Formula	Space group	Case	Theory	Density of states N(E) averaged over approximately EF ± 0.2 eV [states/eV per atom]
Sn2Si3C4Ge	Cm, #8	-	LDA	0.107
Sn2GeTe4Se2	-	ultrathin sheet	r²SCAN	0.331